PdAgF6 [P-1], (01-1) slab, outermost layer F, subsurface F and F by r2SCAN -> calculated surface electronic gap 0.00 eV
mawbyite (PbFe2As2O10H2), (20-1) slab, outermost layer a half-occupied layer of PbFe2, subsurface 2 O by r²SCAN+U -> calculated surface electronic gap 2.13 eV